Si-site Sn next to O-site F (Sn_Si–F_O) in α-quartz silicon(IV) oxide in P3221, #154 (charge 0, spin 1/2, about C1 symmetry, nucleus: O with 2 Si at 1.62 to 1.63 Å, 3.15 Å from the atom with the most spin) was studied in r2SCAN on HSE06 geometries, where its ¹⁷O quadrupolar coupling constant C_Q equals -5.11 MHz and its atomic spin population (Voronoi partitioning) equals 0.039 electrons. W in an interstitial position (W_i) in m-hafnium dioxide (charge +3, spin 1/2, about C1 symmetry, nucleus: O with 1 W at 2.05 Å and 3 Hf at 2.17 to 2.19 Å, 2.05 Å from the atom with the most spin) was studied in DFT-HSE06 (remark: the sign means little, as η is near 1), where its ¹⁷O quadrupolar coupling constant C_Q equals 3.04 MHz and its asymmetry parameter η equals 0.99.